Computed values

Crystal; Symmetry; Case; Theory; Result
Hf2AuN; P63/mmc, no. 194; Sb on the Au site (Sb_{Au}), 1 of 8 replaced; r2SCAN meta-GGA; electronic density of states near the Fermi level (within about 0.4 eV) 0.387 states/eV per atom
Cu6InGa; P-6m2, no. 187; neutral In antisite on the Cu site (In_{Cu}) (site 1 of 2), periodic cell with 24 atoms; r2SCAN meta-GGA; electronic density of states near the Fermi level (within about 0.4 eV) 0.285 states/eV per atom
CaCoNiGe2; I-4m2, no. 119; neutral Ge-site vacancy (V_{Ge}), periodic cell with 25 atoms; r2SCAN meta-GGA; "electronic density of states near the Fermi level (within about 0.4 eV) 0.511 states/eV per atom; spin polarization ratio near the Fermi energy -3.02 %; net spin magnetisation per cell 6.793 Bohr magnetons; maximum spin magnetic moment on a single atom 1.753 Bohr magnetons"
Rb2SrZn2Se3S; Cm, no. 8; -; MACE-MPA-0 (machine-learned potential); "shear sound speed (polycrystalline) 1.643 km/s; elastic-constant Debye temperature TD 175.2 K"